When C$_{13}$H$_{14}$N$_{2}$O$_{4}$S$_{2}$ in P2$_{1}$ is calculated with r²SCAN+rVV10, the energy above hull is 219 meV/atom, the cohesive energy is 4.82 eV/atom and the density is 1.61 g/cm³. When K$_{2}$Cu$_{3}$FeF$_{12}$ in P1 is calculated with r²SCAN+U, the magnetisation is 0.13 T. We ran r²SCAN on Ti8C3N4 in C2/m and found that its permittivity at 633 nm (ε1) is -2.5 and its permittivity at 633 nm (ε2) is 18. We ran r²SCAN on Sr$_{2}$Ag$_{2}$Ge in C2/m and found that its absorption of a small sphere in water (400 to 700 nm) is 31 μm²/μm³ and its absorption of a small sphere in water (700 to 1350 nm) is 7.0 μm²/μm³. We ran r²SCAN on Ag$_{6}$TeS$_{2}$ in C2/c and found that its electron density of states mass is 0.17 m_e, its effective density of conduction states at 300 K is 1.8e+18 per cm³, its distance to the next conduction band is 0.88 eV, its hole mass is 0.36 m_e, its hole density of states mass is 1.1 m_e and its effective density of valence states at 300 K is 2.7e+19 per cm³. When PCl$_{5}$ in P4/n is calculated with r²SCAN+rVV10, the mean Bader charge (P) is 2.55 e and the mean Bader charge (Cl) is -0.51 e. We ran r²SCAN on ThIn in Pbcm and found that its electrons per atom (filled shells, In 5p) is 2.0 and its band centre from the Fermi level (filled shells, In 5p) is -1.77 eV. We ran HSE on AcFeTcO$_{6}$ in P312 and found that its calculated band gap is 1.40 eV.